We ran r²SCAN on Hf2CuAg intermetallic in P4mm and found that its formation energy is -0.1 eV/atom.
We ran r2SCAN+rVV10 on NaHgBrF2 in P21/m and found that its formation energy is -1.8 eV/atom.
We ran r2SCAN+rVV10 on the lutetium iron bromide LuFeBr in P-3m1 and found that its formation energy is -0.9 eV/atom.
We ran r²SCAN on the yttrium ruthenium aluminum silicide Y3RuAl3Si2 in P-62m and found that its formation energy is -0.8 eV/atom.
We ran r2SCAN+U on the barium bismuth cobalt oxide Ba2BiCoO6 in I4/mmm and found that its formation energy is -2.0 eV/atom.
When the lanthanum rhodium tin germanide LaRh2SnGe in P4/nmm is calculated with r²SCAN, the formation energy is -0.9 eV/atom.
When CaPd12B4 in Im-3 is calculated with r²SCAN, the formation energy is -0.3 eV/atom.
We ran r²SCAN on KCsB8O12F2 in P321 and found that its formation energy is -2.7 eV/atom.
We ran r²SCAN on Mn4Co8Ge3Si in R-3m and found that its formation energy is -0.3 eV/atom.
We ran r2SCAN+rVV10 on Pb9As4S15 in R3m and found that its formation energy is -0.5 eV/atom.
We ran r2SCAN+rVV10 on LaPTe in P21/m and found that its formation energy is -1.4 eV/atom.
When Hf2BSb in P63/mmc is calculated with r²SCAN, the formation energy is -0.7 eV/atom.
When Ba3Ni2Al2 in Pbcm is calculated with r²SCAN, the formation energy is -0.1 eV/atom.
When Sc4Ru2CuZn intermetallic in R-3m is calculated with r²SCAN, the formation energy is -0.5 eV/atom.
When Ca2Al7 in R-3m is calculated with r²SCAN, the formation energy is -0.2 eV/atom.
We ran r2SCAN+rVV10 on Zr2Rb3P5S18 in Cc and found that its formation energy is -0.9 eV/atom.
When MoY2SiO8 in I-4 is calculated with r²SCAN, the formation energy is -3.2 eV/atom.
We ran r²SCAN on ordered Zr0.8Ti0.2In in P4/mmm and found that its formation energy is -0.4 eV/atom.
We ran r²SCAN on V2RhPt intermetallic in P4/mmm and found that its formation energy is -0.5 eV/atom.
When YMg2Zn10 intermetallic in Fmmm is calculated with r²SCAN, the formation energy is -0.2 eV/atom.
We ran r²SCAN on W2La2Si2C in C2/m and found that its formation energy is -0.5 eV/atom.
When the sodium technetium hydride Na2TcH9 in P-62m is calculated with r²SCAN, the formation energy is -0.2 eV/atom.
When YFeGa2 intermetallic in Cmmm is calculated with r²SCAN, the formation energy is -0.4 eV/atom.
We ran r²SCAN on RhPd8Ag2 intermetallic in C2/m and found that its formation energy is 0.0 eV/atom.
We ran r²SCAN on HfNbCu2Sn4 in P4mm and found that its formation energy is -0.1 eV/atom.
We ran r²SCAN on Ti4GeSiN2 in P-6m2 and found that its formation energy is -1.3 eV/atom.
We ran r²SCAN on Ti2Rh3Pd3 intermetallic in Pmmm and found that its formation energy is -0.6 eV/atom.
We ran r²SCAN on La6PtGa2 intermetallic in P-62m and found that its formation energy is -0.6 eV/atom.
When Co2NiCu intermetallic in P4mm is calculated with r²SCAN, the formation energy is 0.1 eV/atom.
When C2H2N8O3Pb in C2/c is calculated with r2SCAN+rVV10, the formation energy is -0.1 eV/atom.
When the cesium actinium magnesium sulfide CsAcMgS3 in P21/m is calculated with r2SCAN+rVV10, the formation energy is -2.0 eV/atom.
We ran r2SCAN+rVV10 on C3H5KO4 in P21/c and found that its formation energy is -0.9 eV/atom.